| Formula | Symmetry | System | Theory | Remark | Result |
|---|---|---|---|---|---|
| (0001)-oriented β-Si3N4 with surface concentrations of 6.0 × 10¹⁴ NH2/cm² and 6.0 × 10¹⁴ NH/cm² | - | surface N atom (bonded to 2 H and Si, and to Al of the adsorbate; donating an H bond to N; level with the adsorbate-free surface's top heavy atom; one of 2 alike) beside the adsorbed product of the step N-H* + AlMe2Cl → N-AlMeCl* + CH4, 0.67 nm⁻² coverage | HSE06 ΔSCF on r²SCAN+rVV10 geometries | its lab check passed, but had no case like this; the product may have lower forms | nitrogen 1s ionisation energy referred to the adsorbate-free surface's vacuum level after calibration against a single measured line 402.81 eV; EB(N 1s) − EB(substrate N 1s) 2.38 eV |
| wurtzite AlN | - | complex of a C dopant on a N site and a Li dopant on an Al site, most stable geometry for each charge state | DFT-HSE06 | not checked against measurements | ΔE^f (q = -1, EF = Ev, hydrostatic, ΔV/V0 = -1.5%) 124 meV; ΔE^f (q = -1, EF = Ev, hydrostatic, ΔV/V0 = +1.5%) -132 meV; strain-induced shift in formation energy under -2% in-plane biaxial strain on (001), q = -1, EF = E_VBM 642 meV; strain-induced shift in formation energy under +2% in-plane biaxial strain on (001), q = -1, EF = E_VBM -685 meV; formation energy relative to the unstrained crystal at -1% strain under [100] uniaxial stress, charge -1, Fermi energy at the valence band edge 120 meV; formation energy relative to the unstrained crystal at +1% strain under [100] uniaxial stress, charge -1, Fermi energy at the valence band edge -124 meV |
| gas-phase reaction ZrF4 + H2O → ZrF3(OH) + HF | - | - | ωB97M-V//PBE0-D3(BJ) | not checked against measurements; the saddle lies below the separated products; the barrier from the reactants' complex may be much higher | enthalpy of activation, ΔH‡, at T = 298 K for a single step, with separated reactants as the zero of enthalpy 5.1 kJ/mol; Gibbs free energy of activation at 298 K and 1 bar (one step, relative to separated reactants) 44 kJ/mol; Gibbs free energy of activation at 500 K and 1 bar (one step, relative to separated reactants) 71 kJ/mol; Gibbs free energy of activation at 700 K and 1 bar (one step, relative to separated reactants) 99 kJ/mol |
| Zn at the Σ5 (210)[001] symmetric tilt grain boundary in bcc Mo | - | substituting for Mo 0.3 Å from the boundary plane, one solute atom per 0.89 nm² | DFT-r2SCAN | this method missed its lab check | segregation energy ΔE_seg from a bulk Mo substitutional site (negative if bound) -0.63 eV |
| wurtzite GaN with 66.7% Sc on the cation sublattice | - | zero pressure, single Sc32Ga16N48 SQS realization, uniform (no nucleation or domain walls) switching through the layered hexagonal structure | r²SCAN+rVV10 | this method missed its lab check; real films switch at far lower fields | forward-switching intrinsic Ec, from the steepest gradient of the energy–polarization path 2.4 MV/cm; intrinsic coercive field from the maximum slope of the switching path, backward 2.2 MV/cm |
| bond scission in SiH3SiH* giving SiH3* and SiH* on C49-TiSi2(021) terminated by Si atoms (lattice constants a < c < b) | - | - | harmonic transition-state theory on rev-vdW-DF2 | this method missed its lab check on barriers | 200 °C forward rate constant, log10(k/s⁻¹) 8.3; 300 °C forward rate constant, log10(k/s⁻¹) 9.2; 400 °C forward rate constant, log10(k/s⁻¹) 9.8; log10 of the backward rate constant in site⁻¹ s⁻¹ at 300 °C and unit coverages 3.4 |
| the reaction Mo(NH2)Br* → Mo(HBr)(NH)* on Mo/N-terminated β-Mo2N(001) | - | - | harmonic transition-state theory on RPBE//rev-vdW-DF2 | only an estimate, as no saddle converged | log10(k_−1/s⁻¹), reverse step, T = 300 °C 13.1 |
| W2C | P-31m, trigonal | Co interstitial | RPBE on r²SCAN geometries | not checked against measurements | impurity formation energy of Co with μ_Co = E_bulk(Co) 2.61 eV |
| alpha-Al2O3 | - | O interstitial, charge +1, spin 1/2, about C1 symmetry, nucleus: Al with 6 O at 1.75 to 1.94 Å, 1.76 Å from the atom with the most spin | DD-PBE0 on HSE06 geometries | - | aluminum-27 nuclear quadrupole coupling eQV_zz/h -12.1 MHz; spin density integrated over the atom's Voronoi cell -0.007 electrons |
| atomic O adsorbed on bare Cu(100) | - | coverage 0.99 per nm² | r²SCAN+rVV10 | - | surface deformation energy 0.11 eV; adsorbate-surface interaction energy E_int at the adsorbed geometry -5.32 eV; nonlocal vdW term of the adsorption energy -0.10 eV; zero-point vibrational energy difference upon adsorption 0.07 eV; largest harmonic wavenumber of the adsorbed species 393 cm⁻¹ |
| clean (110) surface of tungsten | - | tetrakis(dimethylamido)hafnium adsorbed on a full inhibitor layer of diethyl sulfide (bound by Et2S → C2H5S* + C2H5*; 2.7 per nm²), at a gas pressure of 10 Pa, in a 1.48 nm² simulation cell | transition-state theory on rev-vdW-DF2//r²SCAN+rVV10 | not checked against measurements; with estimated vibrations | log10 θeq of the intact molecule at 250 °C, neglecting reactions -10.0 |
| sandwich of m-phase HfO2(010) between molybdenum (110) slabs (oxygen content raised by 5.6 atoms per nm²) | - | O atom (bonded to 2 Hf at 2.01 to 2.16 Å and 1 Mo at 2.14 Å; 2.1 Å into the monoclinic HfO2(010) from the electrode's outer plane) in a stack | LAK ΔSCF on r²SCAN geometries | atoms' shifts narrowly missed their lab check; one small model of the interface; the oxide's binding energies are probably too high | O 1s BE (vs. EF, calibrated to one measured line) 529.92 eV |